formula	system	functional	remark	O 1s core-level shift with respect to C-bound O in gaseous HCOOH [eV]
amorphous InGaZnO4 with 6.9 OH per nm²	O atom (bonded to C, and to Ga of the surface) of intact adsorbed HCOOH, coverage 0.86 per nm²	PBEsol ΔSCF on r2SCAN+rVV10 geometries	not checked against measurements; one small patch, and a learned potential made the glass; the surface is metastable, as it has a lower form	-1.71